Simulation summary

compound & symmetry & theory & remark & transverse speed of sound in a polycrystal [km/s] & elastic Debye temperature [K] \\
\hline
Al3 C2 N1 Ti6 & P6$_3$22, no. 182 & PET-OMat-S (machine-learned potential) & - & 5.177 & 709.1 \\
Fe1 Ru1 Zn6 & Cmcm, no. 63 & PET-OMat-S (machine-learned potential) & not the ground state & 2.630 & 364.6 \\
Al1 N3 Sc1 Y1 & Cm, no. 8 & MACE-MPA-0 (machine-learned potential) & - & 4.462 & 641.9 \\
Ag2 Au1 Pd4 & C2, no. 5 & PET-OMAD-S (machine-learned potential) & - & 1.908 & 257.1 \\
Ag2 In1 S4 Tl1 & I$\bar{4}$, no. 82 & DFT (PBEsol) & - & 1.643 & 190.5 \\
Ag2 As2 Au1 K3 & C2/m, no. 12 & PET-OMat-S (machine-learned potential) & - & 1.339 & 145.5 \\
Cr1 Mn8 Ti6 V1 & I4/mmm, no. 139 & DFT (PBEsol) & - & 3.559 & 514.6 \\
YMn3Al3GaO12 & R-3 & HSE06 hybrid DFT & not the ground state & 5.112 & 802.1 \\
Br1 Cl5 Hg1 In1 Tl1 & P1, no. 1 & SevenNet-l3i5 (machine-learned potential) & - & 1.018 & 105.5 \\
Fe1 O6 Ru1 Sr1 & P312, no. 149 & PET-OMat-S (machine-learned potential) & - & 2.777 & 384.1 \\
Co3 Fe4 & I4/mmm, no. 139 & DFT (PBEsol) & - & 3.408 & 509.6 \\
Mg2Cd2SeTe3 & Amm2 & PET-OMAD-S+D3(BJ) (machine-learned potential) & - & 1.500 & 160.8 \\